Calculated properties

optB88-vdW//rev-vdW-DF2 run on decomposition of CO* into C* and O* over Mo(110) with a pre-existing adlayer of 12.5 CO/nm², surface cell area 1.12 nm² (remark: not checked against measurements) finished: ΔE_rxn (species adsorbed separately) = -0.53 eV